Computed values

r2SCAN+D3(BJ) gives BaSr₃Mg₂As₄ [Cm] (remark: doubtful: it includes the strain energy of another functional's geometry) a heat of formation of -1.27 eV/atom.
PET-OMat-S+D3(BJ) (machine-learned potential) gives BeZnS₂ [Pmn2₁] a heat of formation of -0.99 eV/atom.